DFT results

At the DFT (PBE) level, a sheet of Zr3GeSSe7 (remark: doubtful) shows a WF of 5.68 eV.